Simulation summary

[DFT-PBEsol] rhombohedral ordered Ga₀.₂₅Al₀.₇₅As in R3m, -3% (0001) biaxial strain, out-of-plane dimension fixed: E_strained − E_unstrained = 24.75 meV/atom, mean biaxial stress (tension positive) = -6.092 GPa
[DFT-PBEsol] KNaZn3O4 in Cm, +1.5% biaxial strain in the (001) plane: E_strained − E_unstrained = 1.686 meV/atom, mean biaxial stress (tension positive) = 1.431 GPa
[PET-OMAD-S (machine-learned potential)] rhombohedral Al₃Ga₄P₆As in R3m, (101̄0) biaxial strain, ε = +0.5%: E_strained − E_unstrained = 0.483 meV/atom, mean biaxial stress (tension positive) = 0.756 GPa
[MACE-MPA-0 (machine-learned potential)] cubic PuB₁₂ in Fm3̄m, +3% uniaxial strain parallel to [001]: E_strained − E_unstrained = 5.203 meV/atom, σ_uniaxial (tensile > 0) = 7.254 GPa